First-principles data

1. Sb2WO6 (Aea2), +2% biaxial strain in the (010) plane: DFT-PBEsol lattice constant a 5.420 Å, lattice constant b 16.39 Å, lattice constant c 5.528 Å, density 7.077 g/cm³, mean distance to the nearest neighbour 1.934 Å, shortest distance from Sb to its first shell of neighbours 2.046 Å [lab value: unstrained Sb2WO6 (tungstibite, P21212): density 6.9 g/cm³ (single crystal)]
2. sodium lithium manganese oxide (NaLiMn2O4) (P2): DFT-PBEsol lattice constant a 2.813 Å, lattice constant b 6.054 Å, lattice constant c 4.669 Å, density 4.256 g/cm³, mean distance to the nearest neighbour 1.979 Å, β of the conventional cell 90.06 °
3. praseodymium oxyselenide (P-3m1): DFT-PBEsol lattice constant a 3.912 Å, lattice constant c 6.928 Å, density 7.106 g/cm³, mean distance to the nearest neighbour 2.470 Å [lab value: a = 4.01, c = 7.04 Å (hexagonal), density 6.65 g/cm³ (hexagonal)]
4. Cd5S3Se2 (R3m): DFT-r2SCAN lattice constant a 4.226 Å, lattice constant c 51.84 Å, density 5.071 g/cm³, mean distance to the nearest neighbour 2.566 Å, shortest distance from Cd to its first shell of neighbours 2.542 Å, longest distance from Cd to its first shell of neighbours 2.654 Å
5. TiNbGe2Si2 (F222), uniaxial strain ∥ [010]: +1%: DFT-PBEsol lattice constant a 4.883 Å, lattice constant b 8.514 Å, lattice constant c 8.661 Å, density 6.312 g/cm³, mean distance to the nearest neighbour 2.571 Å, shortest distance from Ge to its first shell of neighbours 2.555 Å
6. manganese nickel germanide (MnNi2Ge2) (Cmcm): DFT-PBE lattice constant a 4.100 Å, lattice constant b 6.991 Å, lattice constant c 9.926 Å, density 7.415 g/cm³, mean distance to the nearest neighbour 2.402 Å, shortest distance from Ni to its first shell of neighbours 2.338 Å
7. Cu3Al3N2F6 (P-4m2), P = 2 GPa: DFT-PBE lattice constant a 3.927 Å, lattice constant c 9.654 Å, density 4.614 g/cm³, mean distance to the nearest neighbour 1.955 Å, shortest distance from Cu to its first shell of neighbours 2.117 Å, longest distance from Cu to its first shell of neighbours 2.182 Å
8. vanadium disulfide, 2D slab: DFT-PBE lattice constant a 3.186 Å, mean distance to the nearest neighbour 2.370 Å, height between the outermost atoms 2.990 Å
9. Al2PAs (P3m1), uniaxial strain ∥ [0001]: -2.4%: DFT-PBEsol lattice constant a 3.954 Å, lattice constant c 6.307 Å, density 3.108 g/cm³, mean distance to the nearest neighbour 2.379 Å, shortest distance from As to its first shell of neighbours 2.426 Å, longest distance from As to its first shell of neighbours 2.436 Å
10. Li2AgSb (Cmcm), +2.4% biaxial strain in the (001) plane: DFT-PBE lattice constant a 8.286 Å, lattice constant b 7.565 Å, lattice constant c 5.482 Å, density 4.707 g/cm³, mean distance to the nearest neighbour 2.821 Å, shortest distance from Sb to its first shell of neighbours 2.748 Å
11. InGa3Se4 (P3m1): PBE+D3(BJ) lattice constant a 3.832 Å, lattice constant c 16.19 Å, density 5.159 g/cm³, mean distance to the nearest neighbour 2.517 Å
12. ScIn2AlO6 (R3): DFT-PBE lattice constant a 5.328 Å, lattice constant c 14.17 Å, density 5.686 g/cm³, mean distance to the nearest neighbour 2.005 Å
13. vanadium(II) chloride (C2/m): PBE+D3(BJ) lattice constant a 5.826 Å, lattice constant b 3.581 Å, lattice constant c 5.826 Å, density 3.332 g/cm³, mean distance to the nearest neighbour 2.447 Å, β of the conventional cell 92.17 ° [lab value: VCl2 (P-3m1): density 3.09 g/cm³ (293 K)]
14. tantalum molybdenum nitride (TaMoN2) (P-6m2): DFT-PBE lattice constant a 2.915 Å, lattice constant c 11.38 Å, density 12.09 g/cm³, mean distance to the nearest neighbour 2.197 Å
15. Zn3SeTe2 (I-4m2), I-4m2-ordered: DFT-PBEsol lattice constant a 4.190 Å, lattice constant c 17.68 Å, density 5.674 g/cm³, mean distance to the nearest neighbour 2.543 Å
16. platinum palladium nickel silicide (Pt4PdNi3Si8) (Pm), (001) in-plane biaxial strain of -1.6%: DFT (LDA) lattice constant a 5.307 Å, lattice constant b 3.400 Å, lattice constant c 11.81 Å, density 10.03 g/cm³, mean distance to the nearest neighbour 2.331 Å, shortest distance from Ni to its first shell of neighbours 2.273 Å
17. lead tin sulfide (PbSn4S5) (I4/mmm), (001) in-plane biaxial strain of +1.6%: DFT-PBEsol lattice constant a 4.147 Å, lattice constant c 28.78 Å, density 5.652 g/cm³, mean distance to the nearest neighbour 2.845 Å, shortest distance from S to its first shell of neighbours 2.819 Å, longest distance from S to its first shell of neighbours 2.944 Å [lab value: unstrained PbSn4S5 (montesite): density 5.66 g/cm³ (natural, massive; species status uncertain)]
18. Ca-La-Hf-Zn compound CaLa2HfZn4 (R-3m), uniaxial strain ∥ [0001]: +1%: DFT-PBEsol lattice constant a 5.016 Å, lattice constant c 25.03 Å, density 6.922 g/cm³, mean distance to the nearest neighbour 2.982 Å, shortest distance from Ca to its first shell of neighbours 3.172 Å, longest distance from Ca to its first shell of neighbours 3.563 Å
19. lutetium vanadium chromium oxide (LuV4Cr3O12) (C2/m): PBE+U lattice constant a 10.55 Å, lattice constant b 7.478 Å, lattice constant c 7.500 Å, β of the conventional cell 134.3 °
20. Pr-Mn-In-Sn compound PrMn6In2Sn4 (P6/mmm): DFT-PBE lattice constant a 5.551 Å, lattice constant c 9.085 Å
21. indium manganese oxide (In2Mn4O9) (C2/m): PBE+U lattice constant a 17.44 Å, lattice constant b 3.629 Å, lattice constant c 13.03 Å, β of the conventional cell 113.8 °
22. In3Ag5O4 (C2/m): DFT-PBE lattice constant a 11.71 Å, lattice constant b 7.576 Å, lattice constant c 6.421 Å, density 6.439 g/cm³, mean distance to the nearest neighbour 2.139 Å, β of the conventional cell 120.9 °
23. Be-Hg-Zn compound BeHg2Zn (P21), uniaxial strain ∥ [001]: -0.5%: DFT-PBEsol lattice constant a 4.714 Å, lattice constant b 4.820 Å, lattice constant c 6.331 Å, density 11.15 g/cm³, mean distance to the nearest neighbour 2.431 Å, shortest distance from Be to its first shell of neighbours 2.362 Å
24. Nb6AsP5 (Cm): DFT-PBE lattice constant a 11.97 Å, lattice constant b 3.369 Å, lattice constant c 10.07 Å, density 6.704 g/cm³, mean distance to the nearest neighbour 2.542 Å, β of the conventional cell 106.3 °